Computed values

Crystal & Symmetry & Method & Remark & ΔE_f [eV/atom] & expt. \\
\hline
titanium tantalum molybdenum carbide Ti2TaMoC4 & P2/m, no. 10 & DFT (PBEsol) & - & -0.69 & - \\
Pt-Ag-Au compound Pt2Ag3Au3 & Fmmm, no. 69 & PET-OMAD-S (machine-learned potential) & - & 0.00 & - \\
Tl4CdSb4Se & R3m, no. 160 & HSE06 hybrid DFT & - & -0.05 & - \\
Cd3HgSe4 & R3m & DFT (PBEsol) & - & -0.48 & - \\
silver cadmium chloride AgCdCl3 & C2/m, no. 12 & DFT-LDA & - & -0.96 & - \\
La2CoSn & R3m & r2SCAN+rVV10 & - & -0.28 & - \\
gold mercury indium telluride AuHg2InTe4 & I-42m, no. 121 & PET-OMAD-S (machine-learned potential) & - & -0.14 & - \\
ZrTe2Se & P21/m & r2SCAN+D3(BJ)-ATM & - & -0.97 & - \\
CsYTeSe & R3m & PET-MAD-S 1.6 (machine-learned potential) & - & -1.85 & - \\
Ni-Cu compound NiCu4 & I4/m, no. 87 & DFT (PBEsol) & - & 0.01 & - \\
Y-Rh-Pd-In compound YRhPdIn & F-43m, no. 216 & BEEF-vdW & - & -0.76 & - \\
Au-Na-Ag compound Au2Na5Ag & P-4m2, no. 115 & DFT (PBEsol) & - & -0.11 & - \\
Al6AsN5 & P31m, no. 157 & PET-OMAD-S (machine-learned potential) & - & -1.16 & - \\
potassium sodium vanadium oxide KNa2VO4 & I-42m, no. 121 & DFT (PBEsol) & - & -2.22 & - \\
Ca-Rh-Pt compound Ca2RhPt3 & R-3m, no. 166 & SCAN+rVV10 & - & -1.00 & - \\
Ga3B2As5 & I-4m2, no. 119 & HSE06 hybrid DFT & doubtful: it includes the strain energy of another functional's geometry & -0.15 & - \\
Sc-Ti-Au compound ScTiAu2 & Pmma, no. 51 & DFT-LDA & doubtful: it includes the strain energy of another functional's geometry & -0.61 & - \\
Cu2SiS3 & Cmc21, no. 36 & HSE06 hybrid DFT & - & -0.58 & - \\
Mo-Mn compound MoMn4 & I4/m, no. 87 & DFT (PBEsol) & - & 0.12 & - \\
cadmium mercury oxide Cd3HgO4 & P2/m, no. 10 & rVV10 & - & -0.96 & - \\
magnesium zinc cadmium oxide Mg2Zn3CdO6 & P1, no. 1 & DFT (PBEsol) & - & -1.77 & - \\
silver gallium sulfide AgGaS2 & P3m1, no. 156 & r2SCAN+D3(BJ) & - & -0.55 & AgGaS2 (I-42d): formation enthalpy -302.8 kJ/mol, or -0.7846 eV/atom (298 K, EMF) \\
titanium phosphide Ti6P & P-31m, no. 162 & DFT-LDA & doubtful: it includes the strain energy of another functional's geometry & -0.21 & - \\
Au4Ag4Se3S & Cm, no. 8 & DFT (PBEsol) & - & 0.01 & - \\
Li-Mg-Hg-Bi compound LiMgHgBi & F-43m, no. 216 & DFT (PBEsol) & - & -0.37 & - \\
Cu2PtAl3 & Cmmm & TM & - & -0.42 & - \\
Co4Sb3AsS4 & P1 & HSE06 hybrid DFT & - & -0.38 & - \\
platinum aluminum oxide PtAlO4 & Cmmm, no. 65 & r2SCAN meta-GGA & - & -1.66 & - \\
Ni-Ga compound Ni8Ga & I4/mmm, no. 139 & SevenNet-l3i5 (machine-learned potential) & - & -0.13 & - \\
Y-Ni-Ga compound Y2NiGa & P4/mmm, no. 123 & DFT (PBEsol) & - & -0.50 & - \\
Zn4TeSe3 & Cm, no. 8 & r2SCAN meta-GGA & - & -0.63 & - \\
Ti-Bi compound Ti3Bi2 & R-3m, no. 166 & r2SCAN meta-GGA & - & -0.23 & - \\